Simulation summary

CaAg2P2 (space group I4/mmm)
functional: PBE
enthalpy of formation: -0.40 eV per atom

ordered CuIn0.75Al0.25O2 (space group P2/m)
functional: r2SCAN
enthalpy of formation: -1.54 eV per atom

ScGa3O6 (space group R3)
functional: LDA
remark: doubtful: it includes the strain energy of another functional's geometry
enthalpy of formation: -2.55 eV per atom

ZrS2 (space group Pca2_1)
functional: MACE-MPA-0+D3(BJ) (machine-learned potential)
enthalpy of formation: -1.57 eV per atom
experiment: ZrS2 (hexagonal, P-3m1): formation enthalpy -577.4 kJ/mol (298 K)

tetragonal gamma-LiAlO2
functional: revTPSS
remark: doubtful: it includes the strain energy of another functional's geometry
enthalpy of formation: -2.75 eV per atom
experiment: formation enthalpy -1188.7 kJ/mol (γ, 298.15 K, solution calorimetry)

LaSbTe (space group P4/nmm)
functional: PBE
enthalpy of formation: -1.27 eV per atom

ordered MgS0.25Se0.75 (space group P-6m2)
functional: revTPSS
remark: doubtful: it includes the strain energy of another functional's geometry
enthalpy of formation: -1.33 eV per atom

HfZrSnSe6 (space group P312)
functional: optB88-vdW
remark: doubtful: it includes the strain energy of another functional's geometry
enthalpy of formation: -1.00 eV per atom

InGaAlP3 (space group P3m1)
functional: LDA
remark: doubtful: it includes the strain energy of another functional's geometry
enthalpy of formation: -0.38 eV per atom

MgLaTl (space group P-62m)
functional: LAK
remark: doubtful: it includes the strain energy of another functional's geometry
enthalpy of formation: -0.36 eV per atom

CoNiSi2 (space group P2_1)
functional: SevenNet-0 (machine-learned potential)
enthalpy of formation: -0.56 eV per atom

RuNi2Si6 (space group P-3m1)
functional: BLYP
remark: doubtful: it includes the strain energy of another functional's geometry
enthalpy of formation: -0.06 eV per atom

GaAl2PAs2 (space group Cm)
functional: LDA
remark: doubtful: it includes the strain energy of another functional's geometry
enthalpy of formation: -0.45 eV per atom

SnSi4C3Ge2 (space group R3m)
functional: PBE
enthalpy of formation: 0.41 eV per atom

RuIr (space group R-3m)
functional: LDA
remark: doubtful: it includes the strain energy of another functional's geometry
enthalpy of formation: 0.01 eV per atom

TaMoN2 (space group P-3m1)
functional: PBEsol
remark: doubtful: it includes the strain energy of another functional's geometry
enthalpy of formation: -0.86 eV per atom

rutile HfO2
functional: MACE-MPA-0 (machine-learned potential)
enthalpy of formation: -3.71 eV per atom
experiment: HfO2 (monoclinic, P21/c): formation enthalpy -1113 kJ/mol, or -3.8457 eV/atom (298 K)

Th4O4Se3S (space group I4mm)
functional: r2SCAN
enthalpy of formation: -3.26 eV per atom

inverse perovskite Ba3PbO (space group Pm-3m)
functional: PBEsol
enthalpy of formation: -1.42 eV per atom

Ni2GeSi (space group Pmm2)
functional: PBEsol
remark: doubtful: it includes the strain energy of another functional's geometry
enthalpy of formation: -0.36 eV per atom

CaMnZn2 (space group P4/nmm)
functional: PBEsol
enthalpy of formation: 0.18 eV per atom

Mg3SSeTe (space group P3m1)
functional: PBEsol
enthalpy of formation: -1.11 eV per atom

ordered Sc0.75Al0.25N (space group Pmmm)
functional: PBEsol
enthalpy of formation: -1.83 eV per atom

PtSSe (space group P21/m), sheet, 1 layer
functional: rev-vdW-DF2
remark: doubtful: it includes the strain energy of another functional's geometry
enthalpy of formation: -0.33 eV per atom